Simulation summary

rev-vdW-DF2 predicts that NbTaS4 (P2/m, #10) has a mean density of states in a window of roughly ±0.2 eV centred on E_F of 0.528 states/eV per atom.
HSE06 predicts that Cu8V (I4/mmm, #139) (remark: not the ground state) has a magnetization M of 0.34 μ_B/atom.
AM05 gives Fe6CGe2 (P-62m, #189) a mean density of states in a window of roughly ±0.2 eV centred on E_F of 0.769 states/eV per atom, a spin polarization around the Fermi energy of -64.91 % and a maximum atom-resolved spin moment of 2.083 Bohr magnetons.
HISS predicts that W8Ta2Zr (C2/m, #12) has a volume per atom of 16.5 Å^3/atom.